Calculated properties

Sb<sub>8</sub>S<sub>3</sub> (No. 166)
functional: r2SCAN+rVV10
net spin moment: 0.00 μB/atom